DFT results

Q: What does PBEsol ΔSCF on r2SCAN+rVV10 geometries give for a C atom (bonded to 2 H, C and Al, and to Ir of the surface) of intact adsorbed AlEt3 on uncovered (111) face of iridium (coverage 0.98 per nm²) (remark: its lab check passed, but had no case like this; partly dissociated, with a bond stretched by over 18%)?
A: The core-level C 1s binding energy (from the Fermi level, calibrated to one measured line) is 284.09 eV.

Q: What does HSE06 ΔSCF on r2SCAN+rVV10 geometries give for a C atom (bonded to 3 H and C; one of 4 alike) of gaseous tetraethoxotitanium (Ti(OEt)4) (isolated molecule)?
A: The core-level C 1s binding energy (from the vacuum level, calibrated to one measured line) is 290.43 eV and the core-level C 1s binding-energy shift (relative to C bonded to 4 H in gaseous CH4) is -0.41 eV.

Task: estimate the r2SCAN ΔSCF on r2SCAN+rVV10 geometries result for a C atom (bonded to 3 H and N; one of 6 alike) of intact adsorbed ZrCp(NMe2)3 on uncovered (110) face of molybdenum (coverage 0.89 per nm²) (remark: its lab check passed, but had no case like this).
Answer: core-level C 1s binding energy (from the Fermi level, calibrated to one measured line) 285.67 eV

Task: estimate the PBEsol ΔSCF on r2SCAN+rVV10 geometries result for a C atom (in CF2O; bonded to 2 F and O, and to O of the surface) of reacted COF2 (turned into CHF2O2 (with OH from the slab, on Si)) on α-cristobalite SiO2(101) slab with single (Q3) silanols at a coverage of 4.9 nm⁻² (coverage 0.61 per nm²) (remark: its lab check passed, but had no case like this; other products may be lower).
Answer: core-level C 1s binding energy (from the vacuum level of the adsorbate-free surface, calibrated to one measured line) 298.28 eV

Task: estimate the r2SCAN ΔSCF on r2SCAN+rVV10 geometries result for a C atom (bonded to H, 2 C and Y; C-C 1.41 Å, C-Y 2.73 Å; one of 6 alike) of gaseous tris(ethylcyclopentadienyl)yttrium (Y(EtCp)3) (isolated molecule) (remark: its lab check passed, but lacked some of these elements).
Answer: core-level C 1s binding energy (from the vacuum level, calibrated to one measured line) 289.24 eV, core-level C 1s binding-energy shift (relative to C bonded to 4 H in gaseous CH4) -1.60 eV, initial-state part of the C 1s shift (relative to C bonded to 4 H in gaseous CH4) 0.26 eV and final-state (screening) part of the C 1s shift (relative to C bonded to 4 H in gaseous CH4) -1.86 eV

Q: What does HSE06 ΔSCF on r2SCAN+rVV10 geometries give for a C atom (bonded to H, 2 C and Pt; one of 3 alike) of intact adsorbed Pt(MeCp)Me3 on clean α-Al2O3(0001) (coverage 0.73 per nm²) (remark: its lab check passed, but had no case like this)?
A: The core-level C 1s binding energy (from the vacuum level of the adsorbate-free surface, calibrated to one measured line) is 290.24 eV.

Task: estimate the r2SCAN ΔSCF on r2SCAN+rVV10 geometries result for a C atom (in C6H10; bonded to 2 C, and to Si of the surface; one of 2 alike) of reacted 3-hexyne (inserted into a surface Si-Si bond) on Si(100)-(2×1), with one H on each dimer atom (coverage 0.85 per nm²) (remark: other products may be lower).
Answer: core-level C 1s binding energy (from the vacuum level of the adsorbate-free surface, calibrated to one measured line) 288.43 eV

Task: estimate the HSE06 ΔSCF on r2SCAN+rVV10 geometries result for a C atom (bonded to 3 H and C) of intact adsorbed EtSH on hydroxylated m-HfO2(-111) with terminal and bridging OH coverages of 2.3 and 2.3 nm⁻² (coverage 0.76 per nm²) (remark: its lab check passed, but had no case like this).
Answer: core-level C 1s binding energy (from the vacuum level of the adsorbate-free surface, calibrated to one measured line) 290.20 eV

Q: What does PBEsol ΔSCF on r2SCAN+rVV10 geometries give for a C atom (bonded to 2 H, C and S) of intact adsorbed BuSH on clean NiAl(110) surface (coverage 1.08 per nm²) (remark: its lab check passed, but had no case like this)?
A: The core-level C 1s binding energy (from the Fermi level, calibrated to one measured line) is 285.23 eV.

Q: What does PBEsol ΔSCF on r2SCAN+rVV10 geometries give for a C atom (bonded to 2 C and O, and to N of the surface) of intact adsorbed acetylacetone (enol) on clean AlN(10-10) surface (coverage 1.08 per nm²) (remark: its lab check passed, but had no case like this; at best metastable, as a reacted form is lower)?
A: The core-level C 1s binding energy (from the vacuum level of the adsorbate-free surface, calibrated to one measured line) is 292.83 eV.

Q: What does PBEsol ΔSCF on r2SCAN+rVV10 geometries give for a C atom (in CH3Ga; bonded to 3 H and Ga) of reacted GaMe3 (split into CH3Ga (on Ru) and 2 × CH3 (on Ru)) on uncovered (0001) face of ruthenium (coverage 0.99 per nm²) (remark: its lab check passed, but had no case like this; other products may be lower)?
A: The core-level C 1s binding energy (from the Fermi level, calibrated to one measured line) is 283.80 eV.

Task: estimate the PBEsol ΔSCF on r2SCAN+rVV10 geometries result for a C atom (bonded to 3 H and N; one of 4 alike) of intact adsorbed SiH2(NMe2)2 on bare NiSi(010), in the setting Pnma, whose b is the shortest axis (coverage 0.89 per nm²) (remark: its lab check passed, but had no case like this; the thin slab distorts; the surface is metastable, as it has a lower form; the hole is probably overscreened in this small cell; a charge-transfer final state, so the main line may lie higher).
Answer: core-level C 1s binding energy (from the Fermi level, calibrated to one measured line) 286.47 eV

Q: What does RPBE ΔSCF on r2SCAN+rVV10 geometries give for a C atom (bonded to 2 H, and to 2 Ru and Al of the surface) of intact adsorbed CH2 on clean RuAl(110) surface (coverage 1.00 per nm²) (remark: its lab check passed, but had no case like this)?
A: The core-level C 1s binding energy (from the Fermi level, calibrated to one measured line) is 283.19 eV.

Task: estimate the HSE06 ΔSCF on r2SCAN+rVV10 geometries result for a C atom (bonded to 3 H and N; one of 2 alike) of intact adsorbed SiMe3(NMe2) on hydroxyl-covered anatase TiO2(001) with a terminal OH density of 4.7 × 10¹⁴ cm⁻² (coverage 0.78 per nm²) (remark: its lab check passed, but had no case like this; the real surface's full reconstruction is left out; at best metastable, as a reacted form is lower).
Answer: core-level C 1s binding energy (from the vacuum level of the adsorbate-free surface, calibrated to one measured line) 290.63 eV

Q: What does r2SCAN ΔSCF on r2SCAN+rVV10 geometries give for a C atom (bonded to 3 H and N; one of 6 alike) of intact adsorbed ZrCp(NMe2)3 on bare a-InGaZnO4 (coverage 0.86 per nm²) (remark: its lab check passed, but had no case like this; one small patch, and a learned potential made the glass; at best metastable, as a reacted form is lower)?
A: The core-level C 1s binding energy (from the vacuum level of the adsorbate-free surface, calibrated to one measured line) is 291.03 eV.

Q: What does PBEsol ΔSCF on r2SCAN+rVV10 geometries give for a C atom (bonded to H and 2 C; one of 3 alike) of gaseous tris(acetylacetonato)indium (In(acac)3) (isolated molecule) (remark: its lab check passed, but lacked some of these elements)?
A: The core-level C 1s binding energy (from the vacuum level, calibrated to one measured line) is 289.51 eV and the core-level C 1s binding-energy shift (relative to C bonded to 4 H in gaseous CH4) is -1.33 eV.

Q: What does RPBE ΔSCF on r2SCAN+rVV10 geometries give for a C atom (in C8H8O2Ru; bonded to H, 2 C and Ru; one of 4 alike) of reacted tricarbonyl(1,3-cyclohexadiene)ruthenium (split into C8H8O2Ru (on Cu) and CO (on Cu)) on uncovered (111) face of copper (coverage 1.14 per nm²) (remark: its lab check passed, but had no case like this; other products may be lower)?
A: The core-level C 1s binding energy (from the Fermi level, calibrated to one measured line) is 283.94 eV.

Q: What does r2SCAN ΔSCF on r2SCAN+rVV10 geometries give for a C atom (bonded to 3 H and Al; one of 2 alike) of gaseous isopropoxodimethylaluminium (AlMe2(OiPr)) (isolated molecule) (remark: its lab check passed, but lacked some of these elements)?
A: The core-level C 1s binding energy (from the vacuum level, calibrated to one measured line) is 289.54 eV, the core-level C 1s binding-energy shift (relative to C bonded to 4 H in gaseous CH4) is -1.31 eV, the initial-state part of the C 1s shift (relative to C bonded to 4 H in gaseous CH4) is -0.41 eV and the final-state (screening) part of the C 1s shift (relative to C bonded to 4 H in gaseous CH4) is -0.90 eV.

Q: What does PBEsol ΔSCF on r2SCAN+rVV10 geometries give for a C atom (bonded to 3 H and C) of gaseous ethanol (EtOH) (isolated molecule)?
A: The core-level C 1s binding energy (from the vacuum level, calibrated to one measured line) is 290.77 eV and the core-level C 1s binding-energy shift (relative to C bonded to 4 H in gaseous CH4) is -0.07 eV.

Q: What does r2SCAN ΔSCF on r2SCAN+rVV10 geometries give for a C atom (in C7H12HfNO; bonded to H, 2 C and Hf; one of 5 alike) of the adsorbed product of the step O-Hf(C5H5)(NMe2)2* + H2O → O-Hf(C5H5)(NMe2)(OH)* + HNMe2 (earlier: HfCp(NMe2)3 binds at O-H and loses NMe2 as HNMe2) on hydroxylated monoclinic ZrO2(-111) surface (4.5 bridging OH/nm²) (coverage 0.75 per nm²) (remark: its lab check passed, but had no case like this; the product may have lower forms)?
A: The core-level C 1s binding energy (from the vacuum level of the adsorbate-free surface, calibrated to one measured line) is 289.53 eV.

Task: estimate the PBEsol ΔSCF on r2SCAN+rVV10 geometries result for a C atom (bonded to H, 2 C and Ru; the higher in binding energy of 2 such; one of 4 alike) of gaseous bis(ethylcyclopentadienyl)ruthenium (Ru(EtCp)2) (isolated molecule) (remark: its lab check passed, but lacked some of these elements).
Answer: core-level C 1s binding energy (from the vacuum level, calibrated to one measured line) 289.99 eV and core-level C 1s binding-energy shift (relative to C bonded to 4 H in gaseous CH4) -0.85 eV

Q: What does r2SCAN ΔSCF on r2SCAN+rVV10 geometries give for a C atom (in C5H5Ru; bonded to H, 2 C and Ru; one of 5 alike) of the adsorbed product of the step RuCp2 → Ru(C5H5)* + C5H5* on clean TiN(100) surface (coverage 0.86 per nm²) (remark: its lab check passed, but had no case like this; the product may have lower forms)?
A: The core-level C 1s binding energy (from the Fermi level, calibrated to one measured line) is 284.83 eV.

Q: What does HSE06 ΔSCF on r2SCAN+rVV10 geometries give for a C atom (in C7H9Ru; bonded to 3 C and Ru) of the adsorbed product of the step N-H* + Ru(EtCp)2 → N-Ru(EtCp)* + EtCpH on (0001) face of beta-Si3N4 bearing 6.0 NH2 and 6.0 NH species per square nanometre (coverage 0.67 per nm²) (remark: its lab check passed, but had no case like this; the product may have lower forms)?
A: The core-level C 1s binding energy (from the vacuum level of the adsorbate-free surface, calibrated to one measured line) is 289.15 eV.

Q: What does r2SCAN ΔSCF on r2SCAN+rVV10 geometries give for a C atom (in C2H5; bonded to 2 H and C, and to 2 Rh of the surface) of reacted ZnEt2 (split into C2H5Zn (on Rh) and C2H5 (on Rh)) on uncovered (111) face of rhodium (coverage 1.01 per nm²) (remark: its lab check passed, but had no case like this; other products may be lower)?
A: The core-level C 1s binding energy (from the Fermi level, calibrated to one measured line) is 283.86 eV.